DFT results

## [Sn(H₃SiO₄)(OH)(H₂O)₂] dissolved in water, seesaw, singlet, ligand bound by 1 O, protonated at O ×3; ligand, in any protonation state: silicate
B3LYP-D4/C-PCM with 12 explicit outer waters results
mean tin–ligand oxygen bond length: 2.130 Å
mean Sn–O(hydroxo) distance: 2.133 Å
mean tin–oxygen distance for inner-sphere water ligands: 2.600 Å
number of solute–H···OH₂ hydrogen bonds to the outer waters: 6
total number of HBs accepted from the outer solvating waters: 8